## triclinic CuZn<sub>2</sub>WO<sub>6</sub> (P1, No. 1)
r2SCAN+U results
EFG V<sub>zz</sub> (Cu): -14.2 ×10²¹ V/m²
quadrupole asymmetry parameter for copper: 0.07
unsigned quadrupole coupling constant (QCC) of Cu: 75.6 MHz
Cu NQR frequency ν<sub>NQR</sub> (highest line): 37.8 MHz
EFG V<sub>zz</sub> (W): -25.5 ×10²¹ V/m²
quadrupole asymmetry parameter for tungsten: 0.30